{"compound": "the gas-phase reaction Mo(C6H6)(CO)3 → Mo(CO)3 + C6H6", "method": "CCSD(T)//PBE0-D3(BJ)", "remark": "not checked against measurements", "molar reaction enthalpy at 298 K [kJ mol⁻¹]": 277.7}
{"compound": "gas-phase protolysis Mo(CH2CHCH2)Cp(CO)2 + HCl → Mo(CH2CHCH2)Cl(CO)2 + CpH", "method": "PW6B95-D3(BJ)//ωB97X-D3(BJ)", "remark": "the same calculation in ωB97M-V missed its lab check on transition metals' reaction enthalpies", "ΔH of reaction at 298 K [kJ mol⁻¹]": 117.4}
{"compound": "gas-phase reaction Zr(NEtMe)4 + H2O → Zr(NEtMe)3(OH) + HNEtMe", "method": "ωB97M-V//PBE0-D3(BJ)", "remark": "not checked against measurements", "enthalpy change of the reaction at 298 K [kJ mol⁻¹]": -69.0, "Gibbs free energy of reaction at 298 K and 1 bar [kJ mol⁻¹]": -81, "Gibbs free energy of reaction at 500 K and 1 bar [kJ mol⁻¹]": -92, "Gibbs free energy of reaction at 700 K and 1 bar [kJ mol⁻¹]": -103}
{"compound": "gas-phase addition reaction of WOCl4 with CH3OH giving W(CH3O)(OH)Cl4", "method": "PBE0-D3(BJ)//ωB97X-D3(BJ)", "remark": "not checked against measurements", "ΔH of reaction at 298 K [kJ mol⁻¹]": -37.6}